Computed values

Pb$_{4}$SeTe$_{2}$S in Cmmm
functional: HSE
remark: doubtful: it includes the strain energy of another functional's geometry
Pb$_{4}$SeTe$_{3}$–Pb$_{4}$SeS$_{3}$ mixing energy (Cmmm endmembers as reference): 52.66 meV/atom